When SrLa2Pd2 (space group P4/mbm, #127) is calculated with DFT (r2SCAN), the reflectance dip wavelength is 410 nm and the R_min at the reflectivity dip is 38 %. We ran DFT (r2SCAN) on inverse Heusler Mn2NiGe and found that its reflectance dip wavelength is 510 nm and its R_min at the reflectivity dip is 43 %. When BaRhIrB2 (space group I-4m2, #119) is calculated with DFT (r2SCAN), the reflectance dip wavelength is 620 nm and the R_min at the reflectivity dip is 35 %. When BaCa2MgAg4 (space group R-3m, #166) is calculated with DFT (r2SCAN), the reflectance dip wavelength is 670 nm and the R_min at the reflectivity dip is 66 %. We ran DFT (r2SCAN) on SrHfTiIr2 (space group I-4m2) and found that its reflectance dip wavelength is 390 nm and its R_min at the reflectivity dip is 39 %. When CuPd5Te8 (space group F-43m, #216) is calculated with r²SCAN+rVV10, the reflectance dip wavelength is 610 nm and the R_min at the reflectivity dip is 54 %. We ran DFT (r2SCAN) on La2ScPd2 (space group P4/mbm) and found that its reflectance dip wavelength is 400 nm and its R_min at the reflectivity dip is 44 %. We ran DFT (r2SCAN) on BaSrGa2Si2 (space group P-3m1, #164) and found that its reflectance dip wavelength is 670 nm and its R_min at the reflectivity dip is 33 %. We ran DFT (r2SCAN) on RuZn7 (space group Fm-3m, #225) and found that its reflectance dip wavelength is 730 nm and its R_min at the reflectivity dip is 50 %. When Sr2Au3ZnIn4 (space group P-4m2, #115) is calculated with DFT (r2SCAN), the reflectance dip wavelength is 410 nm and the R_min at the reflectivity dip is 43 %. We ran DFT (r2SCAN) on ZrRh2Zn (space group P4/mmm, #123) and found that its reflectance dip wavelength is 420 nm and its R_min at the reflectivity dip is 43 %. We ran DFT (r2SCAN) on LaNiCuIn2 (space group P4/nmm, #129) and found that its reflectance dip wavelength is 390 nm and its R_min at the reflectivity dip is 35 %. When Sn2TaNbS4 (space group P-6m2) is calculated with DFT (r2SCAN), the reflectance dip wavelength is 490 nm and the R_min at the reflectivity dip is 36 %. We ran DFT (r2SCAN) on Hf3Pt12Zn (space group P4/mmm, #123) and found that its reflectance dip wavelength is 530 nm and its R_min at the reflectivity dip is 57 %. We ran DFT (r2SCAN) on TiRhPdIn (space group I-4m2, #119) and found that its reflectance dip wavelength is 510 nm and its R_min at the reflectivity dip is 49 %. When NdRu3B2 (space group P6/mmm, #191) is calculated with DFT (r2SCAN), the reflectance dip wavelength is 520 nm and the R_min at the reflectivity dip is 42 %.